CdBiSb [P1] | r²SCAN+rVV10 | single-crystal elastic constant C25 7.1 GPa